DFT results

We ran DFT (r2SCAN) on a two-dimensional crystal of In4Se3S (remark: doubtful) and found that its VBM depth below vacuum is 6.26 eV.
We ran hybrid DFT (HSE06) on a Hg3STe2(010) slab in Cmc21 (3.8 Å thick film) and found that its VBM depth below vacuum is 5.60 eV.
When a SrGeF6(110) slab in Fm-3m (8.9 Å thick film) is calculated with HISS, the VBM depth below vacuum is 10.29 eV.
We ran DFT-LDA on the (11-20) surface of MgTi3O6 in R-3 (7.7 Å film) and found that its VBM depth below vacuum is 4.42 eV.
We ran HISS on a two-dimensional crystal of SiSSe in P21/c (thickness of 2 layers) and found that its VBM depth below vacuum is 7.26 eV.
We ran DFT-LDA on the (11-20) surface of LaScO3 in P-6m2 (14.8 Å film) and found that its VBM depth below vacuum is 5.18 eV.
When a SiSn(001) slab in I213 (slab thickness 7.1 Å, H-passivated) is calculated with hybrid DFT (HSE06), the VBM depth below vacuum is 4.44 eV.
We ran hybrid DFT (HSE06) on a FrHPo(010) slab in Amm2 (6.2 Å thick film) and found that its VBM depth below vacuum is 2.26 eV.
When a GaSiO3(11-20) slab in P-31m (9.4 Å thick film) is calculated with vdW-DF2, the VBM depth below vacuum is 7.63 eV.
We ran r2SCAN+rVV10 on the (100) surface of PbB2Se4 in I422 (7.4 Å film) and found that its VBM depth below vacuum is 5.79 eV.
When the (100) surface of BaMgBiH in P4/nmm (7.1 Å film) is calculated with hybrid DFT (HSE06), the VBM depth below vacuum is 3.67 eV.
We ran hybrid DFT (HSE06) on a BiSb3Te6(010) slab in P21/m (8.5 Å thick film) and found that its VBM depth below vacuum is 5.18 eV.
We ran DFT (PBEsol) on a wurtzite-derived Mg2SbN3(110) slab (15.4 Å thick film) and found that its VBM depth below vacuum is 5.51 eV.
When an OsTlO3(11-20) slab in R-3 (5.4 Å thick film) is calculated with DFT (r2SCAN), the VBM depth below vacuum is 3.47 eV.
We ran DFT (r2SCAN) on an In5N2PAs2(100) slab in Imm2 (5.9 Å thick film) and found that its VBM depth below vacuum is 5.05 eV.
We ran DFT (r2SCAN) on a BaSO4(001) slab in Pnma (7.1 Å thick film) and found that its VBM depth below vacuum is 7.00 eV.
We ran DFT (PBEsol) on a ZnIn2SnSb4(100) slab in I-42m (12.8 Å thick film) and found that its VBM depth below vacuum is 4.85 eV.
We ran HISS+SOC on a Fr2ScAgCl6(110) slab in Fm-3m (14.7 Å thick film) and found that its VBM depth below vacuum is 8.24 eV.
We ran hybrid DFT (HSE06) on a (100) film of Rb2NiSb2 (about 7 Å thick (on the ordered crystal's own axes)) and found that its VBM depth below vacuum is 2.95 eV.
We ran DFT (PBEsol) on a RbGeF2Cl(010) slab in P21/m (12.0 Å thick film) and found that its VBM depth below vacuum is 5.66 eV.
When a Cd5S3Te2(11-20) slab in R3m (4.3 Å thick film) is calculated with optPBE-vdW, the VBM depth below vacuum is 5.84 eV.
We ran TASK on a Li2Ba2SbBi(11-20) slab in P-6m2 (9.8 Å thick film) and found that its VBM depth below vacuum is 2.98 eV.
We ran HSE06+D3 on a two-dimensional crystal of Sn2ZnO3 in Pmmn (1-layer slab) and found that its VBM depth below vacuum is 5.84 eV.
We ran hybrid DFT (HSE06) on an InGa2Al2P5(010) slab in Cm (3.9 Å thick film) and found that its VBM depth below vacuum is 6.23 eV.
When a GaAl3BAs5(100) slab in Imm2 (7.7 Å thick film) is calculated with HSE12s, the VBM depth below vacuum is 5.46 eV.
We ran HISS on a γ-TeO2(100) slab in P212121 (8.6 Å thick film) and found that its VBM depth below vacuum is 7.89 eV.
We ran rVV10 on a two-dimensional crystal of UO2Br in Cmcm (thickness of 2 layers) and found that its VBM depth below vacuum is 5.79 eV.
We ran DFT (PBEsol) on a Ca6S5(010) slab in C2/m (11.9 Å thick film) and found that its VBM depth below vacuum is 3.23 eV.
We ran DFT (PBEsol) on a GaAsO4(110) slab in C2221 (5.0 Å thick film) and found that its VBM depth below vacuum is 8.41 eV.
When an YbAl2Si2(11-20) slab in P-3m1 (4.1 Å thick film) is calculated with DFT (r2SCAN) (remark: doubtful), the VBM depth below vacuum is 4.08 eV.
We ran hybrid DFT (HSE06) on a LaNbO4(010) slab in P2/c (11.3 Å thick film) and found that its VBM depth below vacuum is 7.80 eV.
We ran hybrid DFT (HSE06) on an InAu2SbBi2(11-20) slab in R3m (4.7 Å thick film) and found that its VBM depth below vacuum is 4.18 eV.